Calculated properties

crystal, symmetry, functional, imaginary dielectric function ε2 (interband only) at 3 eV, imaginary dielectric function ε2 (interband only) at 5 eV
VRuRhGa, "F-43m, no. 216", r²SCAN, 33, 9.7
ordered Ta0.5Nb0.5Mn, "Fm-3m, no. 225", r²SCAN, 28, 18